DFT results

With r2SCAN meta-GGA, we obtain for a B atom occupying a Ga lattice site adjacent to a Cu atom occupying a Ga lattice site in zinc blende GaAs (charge state 0) (remark: the ground state's spin is unsure) a Q_As (Bader, single atom at r = 1.1 Å from the defect centre) of -0.44 e, an As Bader charge averaged over 2 atoms located 2.9 Å from the center of the defect of -0.53 e, a Bader charge on a single As atom at 3.1 Å from the defect centre, the lower of 2 distinct values there of -0.60 e, a Bader charge of one As atom 3.1 Å from the defect center (higher value of the 2 types at that distance) of -0.53 e, a Ga Bader charge averaged over 3 atoms located 3.3 Å from the center of the defect of 0.65 e and a Q_Ga (Bader, single atom at r = 3.4 Å from the defect centre) of 0.65 e. With HISS, we obtain for P_Si at a Si dangling-bond site backed by three Si atoms near the Si(001)/HfSiO4 interface (at a depth of 0.7 Å in Si, measured from interface 1 between its upper (001) face and HfSiO4) (remark: one site in one model; shallow levels aren't counted) a stable charge state throughout the Si band gap of 0.00 e. Calculations on the mean spectrum of 8 random O atoms in amorphous In-Zn oxide (In:Zn = 1:3) (defect-free, quenched sample 6, 1 eV broadening, energy scale calibrated to ZnO's measured peak) with r²SCAN with half a core hole (remark: such values missed their lab check; a learned potential made the glass) yield an E_onset (O K-edge, σ = 0.25 Mb) of 531.55 eV, a centre of gravity of the oxygen K-edge X-ray absorption spectrum over 528–548 eV of 538.53 eV, a location of the 1st of 2 maxima in the O K-edge absorption cross-section of 534.8 eV and a hν at the 2nd of 2 O K-edge absorption maxima of 536.9 eV. With HISS, we obtain for a V_O–H pair near the orthorhombic HfO2(100)/amorphous SiO2 heterointerface (within orthorhombic-phase HfO2 at a distance of 0.3 Å from interface 1) (remark: one site in one model; shallow levels aren't counted; the passivant doesn't stay bonded at the defect; includes a wider rearrangement of the stack; its depth differs with its charge) a most stable charge state for EF at the valence band maximum of orthorhombic HfO2 of 3 e and a preferred charge state with EF at the bottom of the conduction band of orthorhombic HfO2 of -1 e. Calculations on TaCl5 on the fully Si–H terminated 4H-SiC(0001) surface (undissociated, 1.02 molecules/nm²) with r²SCAN+rVV10 yield a slab deformation energy of 0.00 eV, an adsorbate deformation energy of 0.00 eV, an interaction energy of the deformed adsorbate and surface of -0.34 eV, an E_ads,nl (nonlocal dispersion part of the adsorption energy) of -0.29 eV, a ΔZPE of adsorption of 0.01 eV and a highest adsorbate harmonic frequency of 409 cm^-1. With LAK on r²SCAN geometries, we obtain for a Ga atom (neighbours O at 1.82, 1.82, 1.86 and 1.91 Å; nearest metal Ga at 2.99 Å; 4.97 Å from the defect) at an O vacancy holding one H (charge 0; as H on metal; the missing O was bonded to 1 Ga and 2 Zn; nearest metals Zn at 1.6 Å, Ga at 1.9 Å, Zn at 1.9 Å, Ga at 3.3 Å and Ga at 3.4 Å) in a-GaZnO (Ga:Zn = 1:1) (remark: a learned potential made the glass; this form is never the stable one in HSE06) a s contribution to the local spin moment in the PAW sphere of 0.005 electrons, a p-projected spin density integrated over the atomic PAW sphere of 0.007 electrons and a local d spin magnetization in the PAW sphere of 0.002 electrons. With harmonic transition-state theory on optB88-vdW//rev-vdW-DF2, we obtain for the reaction Rh(acac)(cod)* → Rh(cyclo[CCH2CH2CHCHCH2CH2CH])(acac)* + H* on Rh(211) precovered with 5.6 Al per nm² (1.78 nm² cell, acac: acetylacetonate, cod: 1,5-cyclooctadiene) (remark: the same calculation in rev-vdW-DF2 missed its lab check on clean surfaces' barriers; may be too fast, as any rise to the separated fragments isn't counted) a reactive sticking coefficient at 300 °C (log10) of 0.0. With PBEsol on r²SCAN geometries, we obtain for K-for-Ta substitution in amorphous Ta50C25N25 (mean value over the sites sampled) (remark: not checked against measurements; a learned potential made the glass) a substitution energy relative to bulk K and bulk Ta of 4.85 eV. Calculations on the reactant complex of the gas-phase ligand exchange WBr5 + SiH2I2 → WBr4I + SiH2BrI (doublet) with ωB97M-V//ωB97X-D3(BJ) (remark: not checked against measurements; strong spin-orbit coupling is left out) yield a ΔH(298 K) relative to separated reactants of -9.2 kJ mol⁻¹. With optB86b-vdW on r²SCAN geometries, we obtain for dissolved Si in Ru2Al3 (I4/mmm) (rich limits set by the pure elements or spontaneous vacancies, ignoring other compounds) (remark: the same calculation in r2SCAN missed its lab check) a Q (V_Al mechanism, equilibrium, Ru-rich, from the most stable site) of 2.92 eV and a Q (V_Al mechanism, equilibrium, Al-rich, from the most stable site) of 4.04 eV. With PBE0-D3(BJ)/SMD//B3LYP-D4, we obtain for neutral Si–N hydrolysis of SiF3-N(SiH3)2 (Si3N4 cluster model) in water (pure water, 2 explicit water molecules added, via the associative pathway) (remark: this method missed its lab check; ωB97M-V's Si-N barriers are far below those from measured etch rates) an overall free-energy barrier ΔG‡ (25 °C, largest climb from the reactants or any earlier minimum) of 48.1 kJ mol⁻¹ and a log₁₀(k_TST/s⁻¹) per bond (pure H₂O, 25 °C) of 4.4. With r2SCAN meta-GGA, we obtain for H at an interstitial site in amorphous In-Ga-Sn oxide (In:Ga:Sn = 1:1:1 at. ratio) (q = -1, H–Sn = 1.69 Å, nearest O at 2.17 Å from H) (remark: a learned potential made the glass; this method's wavenumbers just missed their lab check) a highest harmonic wavenumber of H of 1969 cm^-1 and a net Bader charge of H of -0.21 e. Calculations on the band of the rock of CH3 bonded to Ge (mixed with the scissor of GeH2 bonded to C and Si; the lower in wavenumber of 2 such; one mode per cell) at the reacting site after the step GeH3CH3(g) → GeH2CH3* + H* (at the two atoms of one dimer (bare Si and bare Si)) on clean (2 × 1) Si(001) surface (cell covering 2.4 square nanometres) with r²SCAN+rVV10 (remark: the product may have lower forms) yield a harmonic frequency ω of 821 cm^-1. Calculations on a Hg atom occupying a Ge lattice site in rutile GeO2 (P42/mnm) (charge 0, spin 1, about D2h symmetry, nucleus: O with 2 Ge at 1.84 Å and 1 Hg at 2.06 Å, 2.06 Å from the atom with the most spin, mean of 2 alike) with HSE06 hybrid DFT yield a ¹⁷O hyperfine coupling (Axx + Ayy + Azz)/3 of -47.3 MHz, a ¹⁷O dipolar hyperfine coupling T (A∥ = a_iso + 2T) of -16.7 MHz, a ¹⁷O quadrupolar coupling constant CQ of 9.23 MHz, a quadrupole asymmetry parameter of 0.27, a Voronoi atomic spin population ρ of 0.187 electrons and an atomic s spin population ρs (PAW sphere) of 0.012 electrons. Calculations on a regular Hf atom (as a self-trapping site) near the interface of amorphous HfO2 on amorphous In3GaZn2O8 (4.0 Å into the amorphous HfO2 from interface 2, at a site bonded to 5 O, Fermi level at the VBM of amorphous In3GaZn2O8) with HISS (remark: one site in one model; not checked against measurements) yield a relative formation energy at q = 0, referenced to the neutral site as built of 0.00 eV. Calculations on the gas-phase ion-pair formation e⁻ + Si(GeH3)(NMe2)3 → Si(NMe2)3⁺ + GeH3⁻ + e⁻ with ωB97M-V//ωB97X-D3(BJ) (remark: not checked against measurements) yield a thermochemical threshold Eth(0 K) of 6.40 eV. Calculations on an O atom (neighbours Zn at 1.88 Å (which has 3 O), Zn at 1.99 Å (4 O), In at 2.22 Å (5 O), In at 2.39 Å (6 O); 2.98 Å from the defect) at an O vacancy (charge +2; the missing O was bonded to 1 Ga and 2 Zn; nearest metals Zn at 2.1 Å, Zn at 2.3 Å, Ga at 2.9 Å, Zn at 3.1 Å and Zn at 3.2 Å) in a-InGaZnO (In:Ga:Zn = 1:1:4) (broadened by 1 eV, energy scale aligned to the experimental peak of ZnO) with LAK with a full core hole on r²SCAN geometries (remark: such values missed their lab check; a learned potential made the glass) yield an E_onset (O K-edge, σ = 0.25 Mb) of 531.54 eV, a centre of gravity of the oxygen K-edge X-ray absorption spectrum over 528–548 eV of 538.08 eV, a location of the 1st of 3 maxima in the O K-edge absorption cross-section of 533.4 eV, a hν at the 2nd of 3 O K-edge absorption maxima of 537.5 eV and an energy of the 3rd of 3 peaks in the O K-edge XAS spectrum of 545.2 eV. Calculations on the reaction GaMe3 → GaMe2* + Me* (dissociative adsorption) on bare monoclinic HfO2(-111) (1.31 nm² cell) with HSE06-D3(BJ)//r²SCAN+rVV10 (remark: not checked against measurements) yield an adsorption energy E_ads of the reactant (negative = exothermic) of -1.67 eV and a ΔE_rxn (separated reactants → product) of -1.40 eV. With TASK, we obtain for substitutional N on an O site with added H near the amorphous Al2O3/amorphous In3GaZn2O8 interface (depth in a-In3GaZn2O8 = 2.4 Å, relative to interface 1) (remark: one site in one model; one charge is only metastable; the glass itself may hold the carrier; the passivant doesn't stay bonded at the defect; the same calculation in HSE06 missed its lab check) a (+1/0) charge transition level above the VBM of amorphous In3GaZn2O8 of -0.35 eV. With HSE06 hybrid DFT, we obtain for vanadium (V, which isn't a vacancy) on Y's site in cubic Y2O3 (Ia-3) (on the Y site with 6 O neighbours at a mean 2.28 Å, net spin 1 μB at charge +3 and 0 μB at charge +2) (remark: such energies were too low in their lab check) a classical (Franck-Condon) emission energy for radiative electron capture at charge +3 of 4.02 eV. With r²SCAN+rVV10, we obtain for a shorted capacitor of polar (Pca21) Hf0.5Zr0.5O2 (001) on Ti-ended TiN(111) and under Al(111) (8 cation planes thick, ordered alloy, rock-salt TiN and fcc Al strained to fit the film, abrupt single-domain model, polarization counted from cubic fluorite, polarized toward the top interface) (remark: not checked against measurements; the top electrode is strained by up to 6.9%; an electrode reconstructed) an electric field across the film thickness (negative when opposing the polarisation) of 4.0 MV/cm. Calculations on a Cl atom occupying an O lattice site adjacent to a vacant O site in cuprite (Cu2O) (ground-state structure at each charge state q) with HSE06 hybrid DFT (remark: the supercell may bias an open shell's anisotropy; not checked against measurements) yield a P_min (q = 0), lowest principal value of the elastic dipole tensor Pij (P > 0 for expansion) of -8.7 eV, a middle principal value of the elastic dipole tensor Pij at q = 0 (positive = expands the crystal) of -8.4 eV and a largest principal value of the elastic dipole tensor in charge state 0 (positive for lattice expansion) of 1.4 eV. Calculations on the etch step (*O)SiF3 + HF(g) + NH3(g) → *OH + NH3(g) + SiF4(g) (HF breaking the last Si-O back bond, with NH3 as the proton's relay; once the site has reacted with 1 HF) on α-quartz SiO2(0001) with 9.7 F per nm² (1.44 nm² cell) with r²SCAN+rVV10 yield a zero-point correction to the activation barrier (from an intermediate) of -0.12 eV, a zero-point correction to the barrier measured from the separated reactants of 0.14 eV, a ZPE contribution to E_coads of both molecules before reaction of 0.15 eV and a zero-point correction ΔE_ZPE to the energy of reaction from isolated reactants to isolated products of 0.07 eV. Calculations on a Zn atom occupying a Ga lattice site adjacent to a Zn atom occupying a Ga lattice site in 3C-GaP (charge -1, spin 1/2, about C2v symmetry, nucleus: Zn with 4 P at 2.35 to 2.39 Å, part of the defect, 2.39 Å from the atom with the most spin, mean of 2 alike) with HSE06 hybrid DFT (remark: probably depends on the cell's size) yield a CQ(⁶⁷Zn) of 11.1 MHz, a quadrupole asymmetry parameter of 0.50, a Voronoi atomic spin population ρ of 0.034 electrons, an atomic s spin population ρs (PAW sphere) of -0.003 electrons, a p-projected spin magnetization within the atom's PAW sphere of 0.015 electrons and a d-projected spin magnetization within the atom's PAW sphere of 0.011 electrons. Calculations on monoclinic (P21/c) ZrO2 with Se on 3.12% of the anion sites (stress-free, Zr32O62Se2 cell) with r²SCAN+rVV10 (remark: not checked against measurements) yield a calculated bandgap energy (counting any defect levels) of 2.92 eV. Calculations on a self-supporting film (orientation (11-20), thickness 0.68 nm) of hexagonal Ru (P63/mmc) (slab of 5 atomic layers, ordered F adlayer (5 atoms/nm²) on the top surface) with PBEsol on rescaled r²SCAN geometries (remark: this method missed its lab check on elements' work functions) yield an average work function of the top and bottom surfaces of 5.13 eV. With DD-PBE0 on HSE06 geometries, we obtain for a N atom occupying an O lattice site adjacent to a Zr atom occupying a La lattice site in hexagonal La2O3 (P-3m1) (charge +1, spin 1/2, on the O site with 6 La at a mean 2.73 Å, about C1 symmetry, nucleus: Zr with 5 O at 2.05 to 2.22 Å and 1 N at 2.34 Å, part of the defect, 2.34 Å from the atom with the most spin) (remark: this charge is never the stable one) a CQ(⁹¹Zr) of -48.2 MHz and a Voronoi atomic spin population ρ of -0.013 electrons. With ωB97M-V//ωB97X-D3(BJ), we obtain for the precursor complex for gas-phase protolysis, NiCl2 + (CH3)3CNH2 → Ni((CH3)3CNH)Cl + HCl (multiplicity = 3) (remark: not checked against measurements) a ΔH(298 K) relative to separated reactants of -141.7 kJ mol⁻¹. With r2SCAN meta-GGA, we obtain for a C atom occupying a P lattice site adjacent to a Se atom occupying a P lattice site in zinc blende InP (F-43m) (charge 0, atom: In with 1 C at 2.20 Å, 2 P at 2.58 Å and 1 Se at 2.80 Å, 2.2 Å from the defect) a QTAIM atomic charge of In in the ground state of 0.91 e and a shift in the QTAIM atomic charge of In from its value in the defect-free crystal of 0.09 e. With r²SCAN ΔSCF on r²SCAN+rVV10 geometries, we obtain for a C atom (in C10H9Ru; bonded to 2 C and Ru, and to Pt of the surface) of the adsorbed product of the step RuCp2 → C10H9Ru* + H* (RuCp2 dissociates at a C-H bond of a ring) on Pt(111) surface with a 1/4 ML (2×2) oxygen overlayer in fcc hollow sites (adsorbate coverage of 0.94 per nm²) (remark: not checked against measurements; the program warned about the relaxation's electronic state; the product may have lower forms) a C 1s CLS (reference: C bonded to H, 2 C and Ru in RuCp2 gas, adsorbate-free surface WF added) of 0.07 eV, an initial-state part of the C 1s shift (relative to C bonded to H, 2 C and Ru in gaseous RuCp2, after adding the adsorbate-free surface's work function) of 2.95 eV and a final-state (screening) part of the C 1s shift (relative to C bonded to H, 2 C and Ru in gaseous RuCp2, after adding the adsorbate-free surface's work function) of -2.88 eV. With r²SCAN+rVV10, we obtain for the band of the rock of CH3 bonded to Al and Ir (the lower in wavenumber of 2 such; one mode per cell) at the reacting site before the step Cl* + AlMe2* → AlMe2Cl (earlier: AlMe2Cl monomer dissociates at its bond to Cl) on bare (111)-oriented Ir (cell covering 1.0 square nanometres) (remark: such values missed their lab check in r2SCAN+rVV10) a harmonic frequency ω of 702 cm^-1 and a harmonic frequency with H replaced by D of 528 cm^-1. With DFT (PBEsol), we obtain for Re diffusion along the coincidence interface of Mo(110) with Ti-terminated TiN(111) (matched at 14:13 surface cells, rotated by 0.8°, TiN strained by 0.2% and -2.7%) (remark: the same calculation in r2SCAN missed its lab check; an idealized interface) an activation energy for diffusion along [-111] (including any defect formation energy) of 4.15 eV and an activation energy for diffusion along [1-12] (including any defect formation energy) of 4.15 eV.